DFT results

HSE06 ΔSCF on r2SCAN geometries gives an O atom (neighbours Ga at 1.81 Å (which has 4 O), Ga at 1.81 Å (4 O); 2.89 Å from the defect) at an O vacancy (charge 0; the missing O was bonded to 3 Ga; nearest metals Ga at 1.4 Å, Ga at 1.5 Å, Ga at 2.3 Å, Ga at 3.2 Å and Ga at 3.6 Å) in amorphous Ga2O3 (remark: not checked against measurements; a learned potential made the glass) a ΔE<sub>B</sub>(O 1s) with respect to the pristine-film O average of -0.82 eV.
r2SCAN-D4//ωB97X-D3(BJ) gives an intermediate in the gas-phase ligand-exchange reaction TiI4 + TiCl4 → TiClI3 + TiCl3I (in the singlet state, with the new bonds and those yet to be cleaved) (remark: not checked against measurements) an enthalpy relative to the separated reactants at 298 K of 32.2 kJ mol⁻¹.
rev-vdW-DF2 gives the SiCl<sub>2</sub>F* → SiCl<sub>2</sub>* + F* step on the Si-terminated PtSi(011) slab (axes b < a < c) a stretched F-Si bond length in the TS geometry (bond breaking) of 2.27 Å, an absolute value of the transition-state imaginary frequency, frozen slab of 80 cm-1, a net Bader charge on the adsorbate in the activated complex of -0.36 e and a change in forward activation energy on including zero-point energy of -0.04 eV.
harmonic transition-state theory on rev-vdW-DF2 gives Al–ligand bond cleavage in adsorbed Al(N(CH<sub>3</sub>)<sub>2</sub>)3F yielding surface-bound Al(N(CH<sub>3</sub>)<sub>2</sub>)2F and N(CH<sub>3</sub>)<sub>2</sub> fragments on Al-terminated Al<sub>3</sub>Ta(110) (remark: this method missed its lab check on barriers; the barrier may be too low, as DFT didn't follow the whole path) a log10 k<sub>f</sub>(200 °C) in s⁻¹ of 10.5, a log10 k<sub>f</sub>(300 °C) in s⁻¹ of 11.0, a log10 k<sub>f</sub>(400 °C) in s⁻¹ of 11.3 and a 300 °C reverse rate constant per site at unit coverages, log10(k/s⁻¹) of 1.8.